Calculated properties

PBE predicts that CaZrPd<sub>4</sub>P<sub>4</sub> [C2/m, No. 12] (+0.5% biaxial strain in the (100) plane) has a density of states within about 0.2 eV of the Fermi level of 0.346 states/eV per atom, an energy relative to the unstrained cell of 0.308 meV/atom and a mean in-plane stress, positive in tension of 0.688 GPa.
PBE+U predicts that KCr<sub>3</sub>Si<sub>2</sub>O<sub>9</sub> [Cmcm, No. 63] has an energy of formation of -2.7 eV per atom.